First-principles data

HISS predicts that the (Al_Ga–V_Ga) defect complex in GaN (net spin moment: 2 μB for charge +1, 3 μB for charge 0, metastable defect configuration for charge +1) (remark: may be a broken-symmetry spin state; the spin is unsure; the carrier changes its orbital on the way; such barriers missed their lab check, and real ones can be far lower) has a classical activation energy for hole capture at charge 0, from the CC diagram of 0.09 eV and a ΔE_b for h⁺ capture (Marcus), initial charge state 0 of 0.12 eV. HISS predicts that a Sr_Hf center in ZrHfO4 (Pc, no. 7) (total magnetic moment 1 μB for q = +1 and 0 μB for q = 0) (remark: the same atoms are lower as another defect; the host also self-traps holes; such barriers missed their lab check, and real ones can be far lower) has a classical activation energy for hole capture at charge 0, from the CC diagram of 0.01 eV and a ΔE_b for h⁺ capture (Marcus), initial charge state 0 of 0.01 eV. HSE06 gives the (As_Si–Pt_Si) defect complex in Si (total magnetic moment 0 μB for q = +1 and 1 μB for q = 0) (remark: from an extrapolated curve; such barriers missed their lab check, and real ones can be far lower) a classical electron trapping barrier from configuration-coordinate potential energy curves, defect charge +1 before capture of 0.39 eV and a classical activation energy for hole capture at charge 0, from the CC diagram of 0.45 eV. r²SCAN gives the (C_O–V_O) defect complex in beta-Ga2O3 (C2/m, no. 12) (O sites with 3 Ga ligands, mean bond length 1.91 Å, and 4 Ga ligands, mean bond length 2.01 Å, net spin moment 0 μB when the charge is 0 and 1 μB when it is -1) (remark: one charge is never the lowest (negative U); one vibration describes it poorly; the host also self-traps holes; such barriers missed their lab check, and real ones can be far lower) a classical activation energy for hole capture at charge -1, from the CC diagram of 0.92 eV. r²SCAN predicts that a Tc_Zr center in baddeleyite (ZrO2) (total magnetic moment 2 μB for q = +1 and 3 μB for q = 0) (remark: such barriers missed their lab check, and real ones can be far lower) has a classical electron trapping barrier from configuration-coordinate potential energy curves, defect charge +1 before capture of 0.42 eV and an electron capture barrier from Marcus theory (initial charge state +1) of 0.38 eV. HSE06 gives an Au_Ga center in GaAs (total magnetic moment 1 μB for q = -1 and 0 μB for q = -2) (remark: such barriers missed their lab check, and real ones can be far lower) a classical electron trapping barrier from configuration-coordinate potential energy curves, defect charge -1 before capture of 0.55 eV, an electron capture barrier from Marcus theory (initial charge state -1) of 0.51 eV and a ΔE_b for h⁺ capture (Marcus), initial charge state -2 of 0.78 eV. HSE06 gives an In_Hf center in HfO2 (Pca21, no. 29) (total magnetic moment 1 μB for q = 0 and 0 μB for q = -1) (remark: the same atoms are lower as another defect; from an extrapolated curve; such barriers missed their lab check, and real ones can be far lower) a classical activation energy for hole capture at charge -1, from the CC diagram of 0.04 eV and a ΔE_b for h⁺ capture (Marcus), initial charge state -1 of 0.07 eV. r²SCAN gives Hf on Al's site next to a vacancy of N in wurtzite AlN (P63mc) (net spin 1 μB at charge +3 and 0 μB at charge +2) (remark: the pair isn't bound at some charges; one charge would lose its carrier to a band; such barriers missed their lab check, and real ones can be far lower) a classical activation energy for hole capture at charge +2, from the CC diagram of 0.28 eV and a ΔE_b for h⁺ capture (Marcus), initial charge state +2 of 0.26 eV. DD-r²SCAN gives Cu on Ti's site in anatase TiO2 (I41/amd) (net spin 2 μB at charge -1 and 1 μB at charge -2) (remark: the carrier changes its orbital on the way; from an extrapolated curve; such barriers missed their lab check, and real ones can be far lower) a classical electron trapping barrier from configuration-coordinate potential energy curves, defect charge -1 before capture of 0.27 eV. r²SCAN predicts that the (Be_C–V_C) defect complex in cubic diamond (C) (total magnetic moment 1 μB for q = +1 and 0 μB for q = 0) (remark: one charge would lose its carrier to a band; such barriers missed their lab check, and real ones can be far lower) has a classical activation energy for hole capture at charge 0, from the CC diagram of 0.28 eV and a ΔE_b for h⁺ capture (Marcus), initial charge state 0 of 0.29 eV. DD-r²SCAN gives Zr on Mg's site in MgO (Fm-3m) (net spin 0 μB at charge +2 and 1 μB at charge +1) (remark: the carrier changes its orbital on the way; from an extrapolated curve; such barriers missed their lab check, and real ones can be far lower) a classical electron trapping barrier from configuration-coordinate potential energy curves, defect charge +2 before capture of 0.32 eV. r²SCAN predicts that a Fe_i center in corundum (Al2O3) (total magnetic moment 3 μB for q = +1 and 2 μB for q = 0) (remark: from an extrapolated curve; such barriers missed their lab check, and real ones can be far lower) has a classical electron trapping barrier from configuration-coordinate potential energy curves, defect charge +1 before capture of 0.02 eV. HISS predicts that a vacancy of Zn in zinc-blende ZnSe (F-43m) (net spin 1 μB at charge -1 and 0 μB at charge -2) (remark: such barriers missed their lab check, and real ones can be far lower) has a classical electron trapping barrier from configuration-coordinate potential energy curves, defect charge -1 before capture of 1.31 eV. HSE06 predicts that a V_Se center in 2H-WSe2 (total magnetic moment 0 μB for q = 0 and 1 μB for q = -1) (remark: from an extrapolated curve; such barriers missed their lab check, and real ones can be far lower) has a classical electron trapping barrier from configuration-coordinate potential energy curves, defect charge 0 before capture of 0.07 eV. r²SCAN predicts that P on C's site next to P on Si's site in 4H-SiC (P63mc) (on the hexagonal site of C and the quasi-cubic site of Si, net spin 1 μB at charge +1 and 0 μB at charge 0) (remark: one charge is never the lowest (negative U); from an extrapolated curve; such barriers missed their lab check, and real ones can be far lower) has a classical activation energy for hole capture at charge 0, from the CC diagram of 0.66 eV. HISS predicts that a V_La center in rhombohedral perovskite AlLaO3 (total magnetic moment 5 μB for q = +2 and 4 μB for q = +1) (remark: a real capture probably passes through an excited state; the carrier changes its orbital on the way; such barriers missed their lab check, and real ones can be far lower) has a classical activation energy for hole capture at charge +1, from the CC diagram of 0.09 eV.